When Ga<sub>2</sub>Al<sub>2</sub>N<sub>3</sub>P in P3m1 (+2.4% [1-100] uniaxial strain, lateral dimensions fixed) is calculated with GGA-PBEsol, the density of states within about 0.2 eV of the Fermi level is 0.058 states/eV per atom, the energy relative to the unstrained cell is 5.457 meV/atom and the uniaxial stress, positive in tension is 5.833 GPa.
When In<sub>3</sub>Se<sub>2</sub>S<sub>2</sub> in C2/m ((001)-plane biaxial strain: -1.5%) is calculated with r2SCAN+D3(BJ), the density of states within about 0.2 eV of the Fermi level is 0.177 states/eV per atom, the energy relative to the unstrained cell is 3.741 meV/atom and the mean in-plane stress, positive in tension is -1.744 GPa.
We ran GGA-PBEsol on Heusler ScAu<sub>2</sub>Al and found that its density of states within about 0.2 eV of the Fermi level is 0.449 states/eV per atom, its mean Fermi velocity is 7.041 10⁵ m/s, its Drude plasma energy (mean over directions) is 6.166 eV and its resistivity times mean free path, ρλ (mean over directions) is 10.12 10⁻¹⁶ Ω m².
When PtCu in Pmmn is calculated with vdW-DF-cx, the density of states within about 0.2 eV of the Fermi level is 0.872 states/eV per atom and the mean Fermi velocity is 3.504 10⁵ m/s.
We ran GGA-PBEsol on CoNiCuAl<sub>3</sub> in P3m1 ((11-20) biaxial strain, ε<sub>∥</sub> = +1.6%, ε<sub>⊥</sub> = 0) and found that its density of states within about 0.2 eV of the Fermi level is 0.427 states/eV per atom, its Drude plasma energy (mean over directions) is 4.882 eV, its resistivity times mean free path, ρλ (mean over directions) is 11.82 10⁻¹⁶ Ω m², its energy relative to the unstrained cell is 7.152 meV/atom and its mean in-plane stress, positive in tension is 5.735 GPa.
We ran HSE06 hybrid DFT on Ag<sub>2</sub>CuZn in P4mm and found that its density of states within about 0.2 eV of the Fermi level is 0.256 states/eV per atom, its mean Fermi velocity is 11.55 10⁵ m/s, its shear modulus (Hill average) is 27.07 GPa, its Young's modulus (Hill average) is 74.35 GPa, its elastic constant C11 is 127.5 GPa and its elastic constant C12 is 72.91 GPa.
We ran r2SCAN meta-GGA on B3N2As in P3m1 (on the lattice of B3N2P) and found that its density of states within about 0.2 eV of the Fermi level is 0.075 states/eV per atom.
We ran HISS on FeAuBi<sub>3</sub> in P2<sub>1</sub>/m (remark: doubtful) and found that its density of states within about 0.2 eV of the Fermi level is 0.326 states/eV per atom.
We ran r2SCAN meta-GGA on Hf<sub>3</sub>CN<sub>2</sub> in P-3m1 and found that its density of states within about 0.2 eV of the Fermi level is 0.259 states/eV per atom, its Drude plasma energy (mean over directions) is 7.511 eV, its Drude plasma energy (in the basal plane) is 7.633 eV, its Drude plasma energy (along c) is 7.260 eV, its resistivity times mean free path, ρλ (mean over directions) is 8.794 10⁻¹⁶ Ω m² and its resistivity times mean free path, ρλ (in the basal plane) is 8.522 10⁻¹⁶ Ω m².
We ran HSE12s on YTiAg4 in Cmmm (remark: doubtful: the cells may be in different spin or electronic states, so their differences needn't come from the stated change) and found that its density of states within about 0.2 eV of the Fermi level is 0.324 states/eV per atom, its spin polarisation near the Fermi level is -5.39 % and its largest spin moment on one atom is 1.151 μB.
We ran mBEEF on Ti<sub>2</sub>S in P6<sub>3</sub>/mmc and found that its density of states within about 0.2 eV of the Fermi level is 0.683 states/eV per atom.
We ran HSE06 hybrid DFT on W<sub>2</sub>Ta<sub>2</sub>C<sub>3</sub> in C2/m and found that its density of states within about 0.2 eV of the Fermi level is 0.244 states/eV per atom, its shear modulus (Hill average) is 178.5 GPa, its Young's modulus (Hill average) is 453.6 GPa, its Poisson's ratio (Hill average) is 0.271, its longitudinal speed of sound in a polycrystal is 6.029 km/s and its transverse speed of sound in a polycrystal is 3.381 km/s.
When Ti2InAlC in P4/mmm is calculated with r2SCAN meta-GGA, the density of states within about 0.2 eV of the Fermi level is 0.690 states/eV per atom, the Drude plasma energy (mean over directions) is 3.833 eV, the Drude plasma energy (in the basal plane) is 3.884 eV, the Drude plasma energy (along c) is 3.727 eV, the resistivity times mean free path, ρλ (mean over directions) is 12.37 10⁻¹⁶ Ω m² and the resistivity times mean free path, ρλ (in the basal plane) is 12.30 10⁻¹⁶ Ω m².
When CoGeSi in F-43m is calculated with GGA-PBEsol, the density of states within about 0.2 eV of the Fermi level is 0.432 states/eV per atom, the mean Fermi velocity is 6.506 10⁵ m/s, the shear modulus (Hill average) is 52.01 GPa, the Young's modulus (Hill average) is 140.4 GPa, the elastic constant C11 is 211.4 GPa and the elastic constant C12 is 128.5 GPa.
When CdGe<sub>3</sub>C<sub>2</sub> in P3m1 (at 5 GPa) is calculated with GGA-PBEsol, the density of states within about 0.2 eV of the Fermi level is 0.254 states/eV per atom.
We ran DFT-LDA on Sr2Sc in R-3m and found that its density of states within about 0.2 eV of the Fermi level is 2.349 states/eV per atom and its mean Fermi velocity is 1.262 10⁵ m/s.
We ran r2SCAN meta-GGA on Ni2Al in I4/mcm (at 8 GPa) and found that its density of states within about 0.2 eV of the Fermi level is 0.555 states/eV per atom.
When BaAl<sub>2</sub>As<sub>2</sub> in R-3m is calculated with DFT-LDA, the density of states within about 0.2 eV of the Fermi level is 0.101 states/eV per atom.
We ran HISS on WGeSi in F222 and found that its density of states within about 0.2 eV of the Fermi level is 0.291 states/eV per atom.
We ran DFT-LDA on Zr<sub>3</sub>Mg<sub>2</sub> in R-3m and found that its density of states within about 0.2 eV of the Fermi level is 1.387 states/eV per atom.
When Sr<sub>2</sub>Cu<sub>3</sub>Ge in R-3m (lattice fixed to that of Sr<sub>2</sub>Pd<sub>3</sub>Ge) is calculated with r2SCAN meta-GGA, the density of states within about 0.2 eV of the Fermi level is 0.400 states/eV per atom, the Drude plasma energy (mean over directions) is 4.873 eV, the Drude plasma energy (in the basal plane) is 4.345 eV, the Drude plasma energy (along c) is 5.785 eV, the resistivity times mean free path, ρλ (mean over directions) is 14.91 10⁻¹⁶ Ω m² and the resistivity times mean free path, ρλ (in the basal plane) is 18.17 10⁻¹⁶ Ω m².
We ran HSE06 hybrid DFT on Os4Al3Si in P4/mmm (on the lattice of Fe4Al3Si) (remark: doubtful: a control may not isolate what it is meant to, or may not be quite as described) and found that its density of states within about 0.2 eV of the Fermi level is 0.389 states/eV per atom.
We ran optB88-vdW on InGeP in Cm and found that its density of states within about 0.2 eV of the Fermi level is 0.446 states/eV per atom and its mean Fermi velocity is 9.655 10⁵ m/s.
When Au<sub>2</sub>SnCuIn<sub>2</sub> in C2 is calculated with HSE06 hybrid DFT, the density of states within about 0.2 eV of the Fermi level is 0.304 states/eV per atom.